Task: estimate the r2SCAN result for a neutral Nb vacancy (site 2 of 5) in Nb14MoRh (P4/mmm) (32-atom cell).
Answer: density of states within about 0.4 eV of the Fermi level 0.948 states/eV per atom

Task: estimate the r2SCAN result for Mg substituting for Zn in Ba4ZnIn2 (I4/mmm) (1 in 4).
Answer: density of states within about 0.4 eV of the Fermi level 0.899 states/eV per atom

Q: What does r2SCAN give for the point defect $\mathrm{As_{Sb}}$ (next to 3 Ca, 1 Hf and 2 Zr) in Ca$_{2}$HfZrSb$_{4}$ (P2/m) (site fraction 1/16)?
A: The density of states within about 0.4 eV of the Fermi level is 0.208 states/eV per atom.

Task: estimate the HISS result for the point defect $\mathrm{Tl_{Al}}$ in CaZn$_{4}$Al$_{2}$ (I4/mmm) (site fraction 1/8).
Answer: density of states within about 0.4 eV of the Fermi level 0.323 states/eV per atom

Task: estimate the PBEsol result for the neutral point defect $\mathrm{Co_{Al}}$ in Ti$_{2}$IrCo$_{2}$PtAl$_{2}$ (P-4m2) (simulation box of 32 atoms).
Answer: density of states within about 0.4 eV of the Fermi level 0.693 states/eV per atom, spin polarisation near the Fermi level -0.29 %, net spin moment of the cell 8.95 μB and largest spin moment on one atom 1.396 μB

Task: estimate the r2SCAN result for the point defect $\mathrm{Mo_{Nb}}$ in VTa$_{2}$NbC$_{4}$ (R-3m) (site fraction 1/4).
Answer: density of states within about 0.4 eV of the Fermi level 0.370 states/eV per atom

Task: estimate the LDA result for a neutral Sc vacancy (next to 2 As, 1 Ge and 3 Te) in Sc4GeAsTe2 (P2/m) (32-atom cell).
Answer: density of states within about 0.4 eV of the Fermi level 0.256 states/eV per atom

Q: What does rev-vdW-DF2 give for the point defect $\mathrm{Pb_{Si}}$ (4-fold site) in La$_{2}$TiRh$_{4}$Si$_{3}$ (C222) (site fraction 1/9)?
A: The density of states within about 0.4 eV of the Fermi level is 0.681 states/eV per atom.